{"formula": "YSeF", "sg": "P63/mmc", "case": "(10-10) face, 7.0 Å film", "xc": "HSE06", "ionization energy [eV]": 7.20}
{"formula": "alpha-OsP4", "case": "(010) face, 4.7 Å film", "xc": "PBEsol", "ionization energy [eV]": 5.31}
{"formula": "Hg3SeTe2", "sg": "I-4m2", "case": "(100) face, 6.8 Å film", "xc": "HSE03", "ionization energy [eV]": 5.28}
{"formula": "Cs2NiCl5", "sg": "I4mm", "case": "(100) surface, 14.4 Å film", "xc": "r2SCAN", "ionization energy [eV]": 6.69}
{"formula": "Y2ScAlO6", "sg": "P21/c", "case": "(010) face, 5.5 Å film", "xc": "r2SCAN", "ionization energy [eV]": 6.00}
{"formula": "ordered Hg0.75Zn0.25Te", "sg": "R3m", "case": "(11-20) face, 6.8 Å film", "xc": "r2SCAN", "ionization energy [eV]": 5.19}
{"formula": "Ag2SnSSe2", "sg": "Cmc21", "case": "(010) face, 10.9 Å film", "xc": "LDA", "ionization energy [eV]": 5.67}
{"formula": "CsVS3", "sg": "P-1", "case": "(100) face, 10.3 Å film", "xc": "r2SCAN", "remark": "doubtful", "ionization energy [eV]": 4.18}
{"formula": "InSe2", "case": "neutral Se vacancy (next to 3 In) in a sheet, 24-atom cell", "xc": "HSE06", "remark": "doubtful", "ionization energy [eV]": 6.43}
{"formula": "CrI3", "sg": "R-3", "case": "sheet, 1 layer", "xc": "HSE06+D3(BJ)", "ionization energy [eV]": 6.41}
{"formula": "M-type GdTaO4", "sg": "C2/c", "case": "(110) surface, 4.8 Å film", "xc": "r2SCAN", "ionization energy [eV]": 5.30}
{"formula": "InGaSSe", "sg": "P3m1", "case": "atomically thin sheet, 1 layer", "xc": "rMGGAC", "remark": "doubtful", "ionization energy [eV]": 6.32}
{"formula": "In4Al3GaS6Se2", "case": "atomically thin sheet", "xc": "PBEsol", "remark": "doubtful", "ionization energy [eV]": 6.34}
{"formula": "ordered Ga0.75Al0.25N", "sg": "Cm", "case": "(010) face, 6.3 Å film", "xc": "r2SCAN", "ionization energy [eV]": 6.06}
{"formula": "SiSSe", "sg": "P21/c", "case": "sheet, 3 layers", "xc": "HSE06+D3", "ionization energy [eV]": 6.88}
{"formula": "AlPSe3", "sg": "R3", "case": "atomically thin sheet, 1 layer", "xc": "vdW-DF3-opt2", "remark": "doubtful", "ionization energy [eV]": 4.84}
{"formula": "ScCuOS", "sg": "P4/nmm", "case": "(100) face, 7.2 Å film", "xc": "LDA", "remark": "doubtful: the cells may differ in a second way, such as a distortion that only some of them made, so their differences needn't come from the stated change", "ionization energy [eV]": 4.42}
{"formula": "RbH2OF", "sg": "Pnma", "case": "(010) surface, 8.3 Å film", "xc": "PBEsol", "ionization energy [eV]": 6.39}
{"formula": "Y2NiF8", "sg": "C2/m", "case": "(110) face, 5.5 Å film", "xc": "SOGGA", "ionization energy [eV]": 5.51}
{"formula": "Sr2CuCrO3S", "sg": "P4/nmm", "case": "(100) surface, 9.7 Å film", "xc": "r²SCAN+rVV10", "ionization energy [eV]": 3.23}
{"formula": "NiSeS", "sg": "P213", "case": "(001) face, 5.7 Å film", "xc": "HSE06", "ionization energy [eV]": 5.90}
{"formula": "Ag2TeI4", "sg": "I4/m", "case": "(100) face, 16.0 Å film", "xc": "LDA", "ionization energy [eV]": 6.22}
{"formula": "SrMg2As2", "sg": "P-3m1", "case": "(11-20) face, 4.4 Å film", "xc": "vdW-DF-cx", "ionization energy [eV]": 4.11}
{"formula": "Cs2SbOF5", "sg": "I4mm", "case": "(100) surface, 6.3 Å film", "xc": "r²SCAN+D3(BJ)", "ionization energy [eV]": 6.25}
{"formula": "BaSrCa2Sb2O", "sg": "I4mm", "case": "(100) face, 9.6 Å film", "xc": "HSE06", "ionization energy [eV]": 2.73}
{"formula": "CsPb2Cl5", "sg": "Immm", "case": "(100) face, 4.3 Å film", "xc": "HSE06", "ionization energy [eV]": 6.81}
{"formula": "La3AgO6", "sg": "P2/m", "case": "(110) surface, 9.5 Å film", "xc": "r²SCAN+D3(BJ)-ATM", "ionization energy [eV]": 5.56}
{"formula": "CdSbI", "sg": "P21/m", "case": "atomically thin sheet, 2 layers", "xc": "HISS+SOC", "ionization energy [eV]": 5.74}
{"formula": "Pb5SSe2Te2", "sg": "I4mm", "case": "(100) surface, 9.3 Å film", "xc": "HSE06", "ionization energy [eV]": 4.75}
{"formula": "RbLi2F3", "sg": "I4/mmm", "case": "(100) face, 5.8 Å film", "xc": "HISS", "ionization energy [eV]": 9.09}
{"formula": "Sr2CdO3", "sg": "Immm", "case": "(001) face, 10.4 Å film", "xc": "r2SCAN", "ionization energy [eV]": 2.79}
{"formula": "ScTeI", "sg": "P3m1", "case": "atomically thin sheet, 1 layer", "xc": "HSE06+D3(BJ)", "remark": "doubtful", "ionization energy [eV]": 5.52}